When MoSn2S4Se2 [C2/m, monoclinic] is calculated with TM, the net moment is 0.2 μB per atom.
When B5Al2Sb7 [I-4m2, tetragonal] is calculated with PET-OMat-S (machine-learned potential), the shear modulus (Hill average) is 44.08 GPa, the Young's modulus (Hill average) is 111.0 GPa, the elastic constant C11 is 144.4 GPa, the elastic constant C12 is 26.33 GPa, the elastic constant C13 is 54.59 GPa and the elastic constant C33 is 134.1 GPa.
When Ta4SnC2Se [P-6m2, hexagonal] (+3% strain applied along the [1-100] axis) is calculated with GGA-PBEsol (remark: doubtful), the energy relative to the unstrained cell is 8.028 meV/atom.
When Ag5Ge [C2/m, monoclinic] is calculated with r²SCAN, the density of states within about 0.2 eV of the Fermi level is 0.264 states/eV per atom.
We ran TM on hafnium titanate (HfTiO4) [Cmmm, orthorhombic] and found that its volume is 12 Å³ per atom.
We ran LDA on CdZn7O8 [P3m1] (remark: doubtful: it includes the strain energy of another functional's geometry) and found that its energy of formation is -1.5 eV per atom.
We ran HSE06@PBE on a free-standing 2D crystal of InSbSnTe4 (remark: doubtful) and found that its electron affinity is 4.2 eV.
We ran GGA-PBEsol on Mg2SeTe [P-4m2, tetragonal] (remark: without LO-TO splitting) and found that its top optical phonon is 293 cm⁻¹.
We ran HSE06+D3 on InGa7Te3Se5 [P3m1] (+3% biaxial strain in the (0001) plane, other dimensions held) and found that its computed band gap is 0.7 eV.
We ran AM05+U+SOC on TiRuO3 [R-3m, rhombohedral] and found that its net moment is 0.0 μB per atom.
When ZrMoWO8 [Cm, monoclinic] (external pressure of 3 GPa) is calculated with G0W0+BSE, the binding energy of the lowest direct exciton is 0.987 eV, the energy of the lowest bright exciton is 3.974 eV and the refractive index at 589 nm with excitons is 2.274.
When VPd6Au2 [C2/m, monoclinic] is calculated with WC, the computed band gap is 0.0 eV.